Relaxed structures from a DFT study of a Si dangling bond (backed by three Si, a centre of the Pb family) near the interface of SiO2 on Si(001) (model 2)

They can include metastable forms and reference structures, such as a clean host or a free molecule. Learned potentials proposed many of the starting structures, and made any amorphous part.

A reaction's end (H6O84Si167, charge +1, net moment 1 μB), relaxed in r2SCAN:
257
Lattice="12.1738 0 0 0 12.1738 0 0.0833 -0.0539 29.9199" pbc="T T T"
H 12.131 8.178 0.061
Si 9.068 6.943 0.201
Si 7.021 10.745 0.528
Si 4.11 5.245 0.663
O 7.855 7.929 0.664
Si 0.933 0.403 0.812
O 8.604 5.571 0.928
H 3.521 1.228 1.117
Si 10.061 3.002 1.085
O 3.869 6.796 1.064
Si 11.163 7.749 1.086
O 2.038 11.415 1.15
Si 4.908 1.755 1.211
Si 0.025 4.09 1.209
Si 10.905 11.639 1.255
Si 7.313 8.842 1.929
O 2.979 9.092 1.899
Si 6.144 0.047 2.205
Si 8.733 4.584 2.227
Si 1.131 2.329 2.294
Si 4.737 3.752 2.365
Si 3.54 7.643 2.417
Si 9.916 1.142 2.48
Si 12.053 6.059 2.457
Si 10.986 9.647 2.46
Si 2.508 10.559 2.458
Si 6.737 4.265 3.531
Si 5.591 7.994 3.512
Si 7.925 0.654 3.634
Si 9.025 9.182 3.623
Si 4.354 11.493 3.616
Si 2.957 2.998 3.674
Si 1.789 6.663 3.706
Si 10.273 5.45 3.819
Si 0.624 10.216 3.832
Si 11.644 1.808 3.871
Si 6.13 6.117 4.894
Si 3.676 1.157 4.975
Si 7.305 2.47 4.989
Si 2.394 4.827 5.05
Si 9.636 7.341 5.039
Si 4.935 9.707 5.015
Si 8.486 10.987 5.018
Si 0.041 12.099 5.13
Si 10.973 3.649 5.158
Si 1.22 8.419 5.165
Si 4.289 5.474 6.308
Si 1.892 0.561 6.416
Si 5.485 1.825 6.35
Si 9.108 3.03 6.423
Si 7.851 6.698 6.407
Si 11.492 7.882 6.434
Si 3.097 9.089 6.406
Si 6.7 10.357 6.41
Si 10.33 11.535 6.409
Si 0.616 4.266 6.486
Si 6.089 0.007 7.744
Si 4.883 3.654 7.715
Si 3.678 7.263 7.746
Si 9.734 1.19 7.763
Si 1.251 2.393 7.771
Si 8.502 4.868 7.763
Si 12.146 6.084 7.816
Si 7.275 8.524 7.769
Si 10.934 9.72 7.783
Si 2.477 10.912 7.775
Si 7.918 0.583 9.114
Si 11.583 1.777 9.116
Si 3.067 3.037 9.114
Si 6.683 4.248 9.125
Si 1.827 6.714 9.123
Si 5.455 7.915 9.136
Si 9.101 9.118 9.131
Si 0.618 10.33 9.118
Si 4.286 11.571 9.124
Si 10.314 5.46 9.154
Si 3.664 1.202 10.494
Si 7.287 2.39 10.465
Si 10.947 3.598 10.461
Si 2.442 4.871 10.455
Si 6.1 6.097 10.475
Si 9.726 7.312 10.492
Si 1.222 8.53 10.511
Si 4.864 9.751 10.498
Si 8.523 10.943 10.494
Si 12.191 12.131 10.509
Si 9.114 2.963 11.812
Si 0.598 4.252 11.787
Si 4.266 5.485 11.816
Si 6.691 10.369 11.846
Si 1.856 0.568 11.874
Si 5.483 1.793 11.868
Si 7.902 6.732 11.854
Si 11.539 7.943 11.856
Si 3.034 9.189 11.874
Si 10.363 11.504 11.871
Si 1.248 2.442 13.137
Si 8.501 4.826 13.09
Si 12.121 6.07 13.129
Si 3.688 7.333 13.147
Si 9.711 1.135 13.207
Si 4.904 3.662 13.171
Si 7.352 8.6 13.224
Si 10.977 9.723 13.326
Si 6.032 12.128 13.265
Si 2.425 10.948 13.353
Si 11.596 1.798 14.45
Si 1.79 6.745 14.383
Si 3.078 3.041 14.499
Si 6.735 4.271 14.53
Si 10.267 5.432 14.463
Si 5.512 7.967 14.515
Si 7.872 0.52 14.599
Si 9.134 9.171 14.71
Si 0.594 10.353 14.769
Si 4.267 11.505 14.75
Si 2.551 4.987 15.687
Si 7.403 2.447 15.847
Si 10.97 3.605 15.771
Si 6.354 6.207 15.817
Si 9.403 7.116 15.874
Si 12.144 0.148 16.02
Si 3.666 1.285 15.959
Si 1.155 8.356 15.977
Si 4.859 9.577 16.12
Si 8.485 10.988 16.165
O 7.868 6.655 16.432
Si 0.61 4.484 16.944
Si 4.219 6.038 17.032
Si 11.485 7.292 17.135
Si 5.568 1.989 17.197
Si 9.35 2.61 17.189
Si 10.1 0.279 17.259
Si 1.794 0.91 17.341
Si 3.209 8.231 17.293
Si 6.747 9.957 17.55
O 12.128 5.856 17.591
O 5.318 3.338 18.07
O 6.029 0.848 18.245
H 2.166 11.954 18.23
Si 1.457 2.996 18.509
O 11.333 8.084 18.535
O 9.131 3.387 18.639
Si 4.268 4.399 18.699
O 3 8.534 18.895
O 2.89 3.599 19.024
Si 6.018 11.61 19.022
O 9.892 10.163 19.175
O 8.832 7.841 19.422
Si 7.279 8.385 19.357
Si 10.481 11.652 19.419
O 6.249 7.118 19.492
Si 10.237 8.644 19.56
O 4.523 11.38 19.612
O 0.465 2.92 19.784
O 12.053 11.671 19.862
O 4.871 4.934 20.096
Si 8.897 3.217 20.242
O 7.058 11.699 20.265
O 7.886 1.984 20.485
Si 2.937 8.335 20.507
H 7.058 9.203 20.571
O 9.639 0.07 20.671
Si 5.375 6.364 20.656
O 2.322 0.032 20.792
O 1.437 7.92 20.939
Si 8.109 0.479 21.032
O 10.306 2.886 20.953
O 8.238 4.507 20.97
O 4.066 7.267 20.992
O 10.967 8.664 20.989
Si 3.652 11.281 20.97
Si 11.889 2.745 21.2
O 3.248 9.743 21.216
Si 0.749 12.096 21.179
Si 12.195 7.905 21.728
O 0.157 1.301 21.771
O 11.719 6.366 21.796
O 6.308 6.001 21.936
O 4.554 11.741 22.218
O 0.131 3.845 22.288
Si 7.34 4.793 22.306
O 0.663 10.964 22.301
H 7.918 0.373 22.48
O 6.587 3.418 22.747
Si 12.016 5.281 22.944
O 0.118 8.618 23.189
O 8.252 5.227 23.578
Si 12.225 10.196 23.568
O 1.159 5.782 23.71
Si 4.595 0.018 23.765
O 4.96 1.584 23.757
O 10.714 10.742 23.787
O 10.821 5.295 24.013
Si 6.116 2.643 24.094
O 3.14 11.913 24.417
Si 9.43 4.787 24.608
O 5.709 11.4 24.613
O 9.55 3.173 24.721
O 7.333 1.845 24.823
O 8.207 10.643 24.763
O 6.323 8.881 24.947
O 0.964 10.485 24.881
O 3.244 5.21 25.009
O 5.614 6.353 24.956
Si 9.728 11.094 25.02
O 5.505 3.746 25.094
O 9.671 0.536 25.228
Si 1.66 5.396 25.182
Si 6.726 10.394 25.336
Si 8.837 1.912 25.433
Si 4.75 5.098 25.499
Si 2.39 10.973 25.489
O 0.982 3.97 25.601
Si 6.053 7.604 25.879
O 3.319 9.704 25.875
O 9.206 5.455 26.07
O 1.286 6.611 26.193
O 10.304 10.178 26.222
O 2.923 2.442 26.551
O 7.386 7.251 26.723
O 0.458 1.551 26.816
Si 1.389 2.902 26.758
O 4.863 7.908 26.932
O 2.155 11.746 26.888
O 8.768 2.228 27.017
O 6.67 10.543 26.97
O 4.729 5.164 27.118
H 3.637 2.646 27.165
Si 8.281 6.023 27.267
Si 3.732 8.994 27.279
O 12.02 8.497 27.492
Si 1.095 7.427 27.579
Si 11.13 9.869 27.563
Si 0.905 0.225 27.667
O 7.308 4.814 27.761
O 2.428 8.293 27.926
O 12.005 11.206 27.854
O 5.432 2.919 28.079
O 1.158 3.686 28.139
Si 5.773 4.512 28.148
O 5.498 0.294 28.261
O 4.414 10.054 28.315
Si 5.826 10.868 28.341
O 9.282 0.145 28.492
Si 8.874 1.714 28.527
O 9.157 6.585 28.518
O 0.921 6.277 28.73
O 10.007 9.777 28.759
Si 5.863 1.673 29.034
O 1.275 0.736 29.167
O 7.457 1.811 29.297
Si 1.314 4.785 29.287
O 9.877 2.638 29.399
O 5.495 5.123 29.612
Si 9.392 11.084 29.573
O 2.88 4.72 29.759

A reaction's end (H6O84Si167, charge +1, net moment 1 μB), relaxed in r2SCAN:
257
Lattice="12.1738 0 0 0 12.1738 0 0.0833 -0.0539 29.9199" pbc="T T T"
H 12.119 8.178 0.055
Si 9.066 6.952 0.217
Si 7.025 10.747 0.521
Si 4.101 5.244 0.669
O 7.847 7.936 0.663
Si 0.934 0.404 0.809
O 8.598 5.58 0.939
H 3.526 1.227 1.116
Si 10.061 3.007 1.087
O 3.852 6.794 1.059
Si 11.162 7.754 1.092
O 2.043 11.419 1.141
Si 4.911 1.757 1.214
Si 0.023 4.095 1.212
Si 10.908 11.64 1.249
Si 7.309 8.847 1.933
O 2.98 9.095 1.887
Si 6.146 0.047 2.201
Si 8.731 4.584 2.23
Si 1.131 2.33 2.289
Si 4.733 3.753 2.368
Si 3.534 7.645 2.414
Si 9.919 1.145 2.475
Si 12.052 6.063 2.46
Si 10.991 9.654 2.461
Si 2.51 10.561 2.451
Si 6.735 4.264 3.53
Si 5.585 7.995 3.501
Si 7.927 0.652 3.626
Si 9.028 9.184 3.614
Si 4.354 11.49 3.607
Si 2.954 2.996 3.674
Si 1.791 6.668 3.703
Si 10.273 5.45 3.817
Si 0.633 10.217 3.825
Si 11.646 1.805 3.866
Si 6.127 6.119 4.889
Si 3.676 1.154 4.969
Si 7.305 2.467 4.981
Si 2.39 4.829 5.045
Si 9.636 7.343 5.035
Si 4.935 9.706 5.01
Si 8.487 10.986 5.011
Si 0.045 12.1 5.123
Si 10.971 3.645 5.151
Si 1.218 8.423 5.164
Si 5.485 1.819 6.343
Si 4.29 5.468 6.3
Si 1.893 0.552 6.41
Si 9.11 3.02 6.415
Si 7.856 6.692 6.396
Si 11.496 7.877 6.426
Si 3.101 9.083 6.398
Si 6.7 10.35 6.399
Si 10.331 11.53 6.395
Si 0.616 4.258 6.478
Si 6.092 0.002 7.733
Si 4.882 3.649 7.709
Si 3.68 7.259 7.737
Si 9.734 1.181 7.754
Si 1.251 2.387 7.763
Si 8.498 4.857 7.752
Si 12.139 6.076 7.807
Si 7.28 8.519 7.759
Si 10.933 9.719 7.773
Si 2.482 10.909 7.768
Si 7.917 0.574 9.107
Si 11.583 1.764 9.105
Si 3.067 3.026 9.107
Si 6.689 4.235 9.118
Si 10.317 5.438 9.14
Si 1.832 6.696 9.109
Si 5.469 7.898 9.122
Si 9.106 9.11 9.119
Si 0.619 10.32 9.104
Si 4.29 11.56 9.116
Si 3.668 1.195 10.488
Si 7.283 2.377 10.464
Si 10.943 3.578 10.456
Si 2.441 4.858 10.45
Si 6.104 6.083 10.471
Si 9.717 7.292 10.468
Si 1.227 8.519 10.489
Si 4.885 9.742 10.475
Si 8.52 10.936 10.487
Si 12.193 12.121 10.499
Si 9.115 2.947 11.807
Si 0.602 4.221 11.78
Si 4.275 5.46 11.806
Si 7.914 6.719 11.848
Si 11.546 7.892 11.819
Si 3.062 9.146 11.836
Si 6.695 10.361 11.848
Si 1.852 0.56 11.864
Si 5.479 1.78 11.871
Si 10.362 11.501 11.86
Si 8.504 4.812 13.085
Si 12.125 6.039 13.12
Si 3.707 7.311 13.133
Si 9.686 1.118 13.214
Si 1.256 2.425 13.154
Si 4.894 3.643 13.18
Si 7.356 8.593 13.219
Si 10.936 9.672 13.27
Si 2.492 10.935 13.301
Si 6.028 12.12 13.273
Si 11.562 1.839 14.435
Si 1.828 6.664 14.351
Si 3.078 3.014 14.529
Si 6.736 4.269 14.513
Si 10.268 5.428 14.461
Si 5.527 7.945 14.511
Si 7.854 0.522 14.616
Si 0.705 10.047 14.552
Si 9.133 9.165 14.721
Si 4.274 11.474 14.774
Si 2.551 4.95 15.728
H 0.213 11.159 15.687
Si 7.371 2.462 15.849
Si 10.947 3.622 15.812
Si 6.362 6.191 15.814
Si 9.401 7.106 15.869
Si 3.66 1.246 15.993
Si 1.203 8.241 15.973
Si 4.882 9.547 16.124
Si 8.477 10.995 16.172
Si 12.047 0.487 16.261
O 7.875 6.639 16.437
Si 0.594 4.503 16.988
Si 4.251 6.008 17.041
Si 11.475 7.298 17.122
Si 5.56 1.973 17.212
Si 9.289 2.661 17.221
Si 3.252 8.195 17.297
Si 9.976 0.337 17.377
Si 1.817 1.034 17.438
O 12.102 5.874 17.637
Si 6.76 9.942 17.564
O 5.266 3.281 18.129
O 6.085 0.822 18.219
O 11.348 8.199 18.459
Si 1.46 3.079 18.595
O 9.076 3.446 18.663
Si 4.286 4.412 18.742
O 3.001 8.508 18.887
Si 6.016 11.601 19.025
O 2.873 3.701 19.118
O 9.827 10.175 19.235
O 8.877 7.805 19.376
Si 7.329 8.374 19.354
O 6.279 7.131 19.511
Si 10.252 8.656 19.538
Si 10.401 11.663 19.508
O 4.497 11.407 19.571
O 0.454 2.985 19.847
O 11.986 11.677 19.889
O 4.933 4.942 20.119
Si 8.868 3.227 20.265
O 7.016 11.702 20.297
O 7.857 1.989 20.483
Si 2.95 8.329 20.503
H 7.161 9.2 20.571
O 2.282 0.02 20.719
Si 5.408 6.381 20.678
O 9.579 0.051 20.784
O 10.282 2.85 20.944
O 1.457 7.901 20.945
Si 3.627 11.296 20.931
O 8.242 4.516 21.016
O 4.089 7.276 20.994
O 11 8.644 20.954
Si 8.042 0.496 21.082
Si 11.858 2.748 21.242
O 3.254 9.752 21.185
Si 0.727 12.095 21.177
Si 12.211 7.892 21.726
O 0.153 1.302 21.781
O 11.726 6.355 21.802
O 6.329 6.034 21.968
O 4.508 11.785 22.182
Si 7.341 4.812 22.348
O 0.679 10.964 22.301
O 12.231 3.829 22.358
H 7.8 0.428 22.522
O 6.578 3.439 22.77
Si 12.001 5.292 22.977
O 0.119 8.619 23.178
O 8.251 5.242 23.617
Si 12.231 10.196 23.567
Si 4.588 0.02 23.743
O 1.165 5.78 23.712
O 4.971 1.582 23.758
O 10.721 10.745 23.778
Si 6.116 2.647 24.113
O 10.814 5.349 24.051
O 3.141 11.915 24.409
O 5.711 11.373 24.549
Si 9.434 4.8 24.64
O 9.566 3.183 24.719
O 8.211 10.652 24.748
O 7.344 1.855 24.827
O 6.341 8.87 24.938
O 0.971 10.48 24.876
O 3.248 5.217 25.014
O 5.625 6.344 24.964
Si 9.732 11.099 25.014
O 5.496 3.737 25.118
O 9.68 0.542 25.215
Si 1.664 5.399 25.189
Si 6.727 10.393 25.314
Si 8.852 1.92 25.434
Si 4.75 5.099 25.516
Si 2.395 10.976 25.487
O 0.982 3.973 25.599
Si 6.063 7.602 25.881
O 3.328 9.711 25.868
O 9.211 5.446 26.105
O 1.286 6.617 26.191
O 10.307 10.18 26.212
O 2.92 2.454 26.552
O 7.392 7.252 26.731
O 0.456 1.553 26.81
Si 1.383 2.907 26.761
O 4.868 7.914 26.924
O 6.654 10.561 26.943
O 2.156 11.752 26.881
O 8.787 2.237 27.015
O 4.726 5.173 27.132
H 3.63 2.646 27.175
Si 8.28 6.026 27.292
Si 3.738 8.999 27.275
O 12.021 8.501 27.487
Si 1.097 7.432 27.581
Si 11.129 9.872 27.559
Si 0.905 0.228 27.664
O 7.303 4.819 27.776
O 12.006 11.208 27.843
O 2.431 8.3 27.917
O 5.426 2.925 28.084
O 1.142 3.693 28.137
Si 5.768 4.516 28.163
O 5.501 0.302 28.255
O 4.418 10.06 28.308
Si 5.83 10.876 28.332
O 9.283 0.151 28.486
Si 8.88 1.72 28.527
O 9.159 6.593 28.533
O 0.928 6.282 28.729
O 10.004 9.783 28.749
Si 5.864 1.678 29.036
O 1.274 0.74 29.161
O 7.459 1.822 29.286
Si 1.312 4.787 29.29
O 9.881 2.643 29.398
O 5.492 5.126 29.625
Si 9.392 11.09 29.571
O 2.88 4.711 29.752

A reaction's end (H6O84Si167, charge +1, net moment 1 μB), relaxed in HSE06:
257
Lattice="12.1738 0 0 0 12.1738 0 0.0833 -0.0539 29.9199" pbc="T T T"
H 12.105 8.153 0.076
Si 9.046 6.931 0.226
Si 7.023 10.737 0.545
Si 4.109 5.248 0.683
O 7.839 7.914 0.699
Si 0.931 0.395 0.836
O 8.598 5.56 0.955
Si 10.054 2.997 1.109
O 3.9 6.795 1.099
Si 11.143 7.737 1.108
H 3.524 1.219 1.178
Si 4.912 1.746 1.241
Si 0.013 4.087 1.231
O 2.04 11.418 1.181
Si 10.908 11.629 1.284
O 2.981 9.089 1.923
Si 7.308 8.841 1.954
Si 6.152 0.039 2.224
Si 1.128 2.328 2.305
Si 8.734 4.578 2.254
Si 4.742 3.749 2.379
Si 3.545 7.644 2.44
Si 9.92 1.136 2.501
Si 12.044 6.055 2.478
Si 10.986 9.636 2.482
Si 2.511 10.554 2.479
Si 6.737 4.261 3.549
Si 5.592 7.999 3.536
Si 9.023 9.182 3.64
Si 4.359 11.488 3.629
Si 7.928 0.651 3.65
Si 2.957 2.995 3.681
Si 1.787 6.661 3.717
Si 10.27 5.447 3.84
Si 0.625 10.209 3.847
Si 11.646 1.807 3.884
Si 6.132 6.116 4.906
Si 3.679 1.155 4.98
Si 7.306 2.467 5.002
Si 4.938 9.708 5.033
Si 8.487 10.986 5.032
Si 2.394 4.823 5.055
Si 9.635 7.341 5.052
Si 0.043 12.095 5.138
Si 10.974 3.645 5.17
Si 1.222 8.414 5.177
Si 4.289 5.471 6.311
Si 1.895 0.559 6.418
Si 5.485 1.823 6.356
Si 9.109 3.026 6.431
Si 7.851 6.696 6.416
Si 11.492 7.88 6.441
Si 3.098 9.087 6.414
Si 6.703 10.357 6.421
Si 10.332 11.533 6.415
Si 0.618 4.264 6.491
Si 6.091 0.007 7.748
Si 4.884 3.653 7.716
Si 3.68 7.259 7.747
Si 9.737 1.188 7.766
Si 1.254 2.39 7.771
Si 8.504 4.867 7.766
Si 12.147 6.082 7.818
Si 7.276 8.522 7.774
Si 10.937 9.718 7.786
Si 2.478 10.911 7.777
Si 7.92 0.582 9.112
Si 11.586 1.776 9.112
Si 3.069 3.036 9.111
Si 6.684 4.247 9.122
Si 1.829 6.715 9.121
Si 5.455 7.914 9.134
Si 9.102 9.117 9.129
Si 0.62 10.33 9.116
Si 4.286 11.571 9.122
Si 10.315 5.46 9.152
Si 2.445 4.871 10.447
Si 3.666 1.202 10.488
Si 7.289 2.389 10.457
Si 10.949 3.596 10.453
Si 6.103 6.097 10.469
Si 9.729 7.312 10.487
Si 1.225 8.53 10.505
Si 4.865 9.75 10.49
Si 8.526 10.942 10.488
Si 12.194 12.131 10.503
Si 9.118 2.96 11.8
Si 0.6 4.253 11.774
Si 4.269 5.486 11.805
Si 7.904 6.733 11.845
Si 11.541 7.945 11.847
Si 6.691 10.372 11.833
Si 1.858 0.568 11.863
Si 5.486 1.792 11.858
Si 3.036 9.192 11.864
Si 10.366 11.503 11.86
Si 1.249 2.444 13.119
Si 8.505 4.823 13.072
Si 12.124 6.07 13.112
Si 3.692 7.335 13.131
Si 9.713 1.134 13.192
Si 4.909 3.662 13.154
Si 7.354 8.604 13.206
Si 10.982 9.726 13.314
Si 2.428 10.949 13.34
Si 6.033 12.128 13.253
Si 11.598 1.798 14.428
Si 10.271 5.427 14.441
Si 1.792 6.75 14.36
Si 3.081 3.043 14.473
Si 6.741 4.267 14.51
Si 5.515 7.973 14.495
Si 7.876 0.516 14.58
Si 9.134 9.176 14.687
Si 4.267 11.506 14.735
Si 0.599 10.357 14.754
Si 2.558 4.992 15.655
Si 7.406 2.44 15.826
Si 10.973 3.601 15.751
Si 6.364 6.21 15.784
Si 9.405 7.118 15.838
Si 3.665 1.291 15.934
Si 12.151 0.155 15.998
Si 1.159 8.356 15.955
Si 4.862 9.578 16.103
Si 8.487 10.989 16.145
O 7.875 6.658 16.396
Si 0.616 4.488 16.91
Si 4.23 6.046 16.988
Si 11.484 7.29 17.1
Si 10.106 0.28 17.227
Si 5.565 1.993 17.17
Si 9.351 2.605 17.165
Si 1.794 0.932 17.321
Si 3.211 8.226 17.267
O 12.124 5.854 17.543
Si 6.746 9.972 17.533
O 5.327 3.357 18.018
O 5.996 0.856 18.231
H 2.171 11.984 18.214
Si 1.472 3.022 18.485
O 11.327 8.063 18.505
O 9.122 3.373 18.616
Si 4.286 4.415 18.657
O 2.995 8.498 18.872
O 2.91 3.619 18.979
Si 6.014 11.622 19.009
O 9.942 10.165 19.135
Si 7.284 8.411 19.348
O 8.834 7.869 19.41
Si 10.502 11.659 19.387
O 6.258 7.146 19.489
Si 10.252 8.645 19.535
O 4.533 11.376 19.619
O 0.502 2.973 19.776
O 12.068 11.706 19.839
O 4.89 4.949 20.052
Si 8.911 3.214 20.222
O 7.066 11.712 20.237
O 7.909 1.983 20.487
Si 2.939 8.315 20.485
O 9.647 0.061 20.633
Si 5.389 6.368 20.636
H 7.066 9.238 20.556
O 2.332 0.021 20.788
O 10.333 2.89 20.904
O 1.444 7.898 20.93
Si 8.125 0.472 21.011
O 8.257 4.497 20.966
O 4.074 7.259 20.977
O 10.985 8.659 20.96
Si 3.654 11.265 20.966
Si 11.912 2.775 21.177
O 3.241 9.728 21.182
Si 0.757 12.117 21.162
O 0.19 1.335 21.74
Si 12.204 7.911 21.718
O 11.714 6.381 21.819
O 6.32 5.989 21.912
O 4.542 11.7 22.231
O 0.116 3.864 22.285
Si 7.349 4.784 22.293
O 0.631 11.001 22.291
H 7.941 0.346 22.457
O 6.591 3.416 22.737
Si 12.003 5.29 22.959
O 0.128 8.645 23.165
O 8.252 5.215 23.572
Si 12.224 10.216 23.558
O 4.984 1.562 23.73
O 1.143 5.778 23.735
Si 4.606 0.001 23.767
O 10.712 10.74 23.805
O 10.808 5.297 24.025
Si 6.113 2.643 24.08
O 3.16 11.92 24.441
Si 9.418 4.792 24.62
O 5.722 11.387 24.611
O 7.33 1.87 24.831
O 9.546 3.182 24.756
O 8.21 10.625 24.79
O 0.975 10.502 24.859
O 3.223 5.221 25.035
O 5.599 6.348 24.962
O 6.321 8.87 24.968
Si 9.725 11.094 25.035
O 5.466 3.739 25.06
O 9.652 0.536 25.226
Si 1.64 5.4 25.208
Si 8.829 1.915 25.449
Si 6.726 10.383 25.353
Si 4.734 5.091 25.497
Si 2.386 10.985 25.497
O 0.965 3.979 25.638
Si 6.033 7.593 25.892
O 3.3 9.714 25.901
O 9.18 5.469 26.075
O 1.262 6.617 26.211
O 10.309 10.193 26.241
O 2.899 2.436 26.559
Si 1.374 2.907 26.786
O 7.353 7.236 26.75
O 0.438 1.562 26.86
O 4.834 7.898 26.929
O 2.131 11.76 26.887
O 8.764 2.206 27.036
O 6.654 10.544 26.983
O 4.734 5.14 27.114
H 3.617 2.632 27.166
Si 8.26 6.017 27.286
Si 3.718 8.991 27.293
O 12.011 8.504 27.515
Si 1.081 7.429 27.597
Si 11.125 9.876 27.584
Si 0.895 0.228 27.69
O 7.299 4.799 27.774
O 2.415 8.29 27.939
O 12.002 11.206 27.879
O 5.42 2.904 28.101
O 1.174 3.691 28.17
Si 5.764 4.494 28.156
O 5.479 0.278 28.294
O 4.416 10.032 28.334
Si 5.819 10.857 28.359
O 9.287 0.149 28.533
O 9.127 6.577 28.542
Si 8.865 1.71 28.551
O 0.906 6.279 28.745
O 10.004 9.783 28.777
Si 5.85 1.659 29.054
O 1.272 0.722 29.191
O 7.442 1.794 29.306
Si 1.303 4.795 29.313
O 9.851 2.642 29.427
O 5.474 5.113 29.611
Si 9.393 11.083 29.601
O 2.857 4.746 29.812
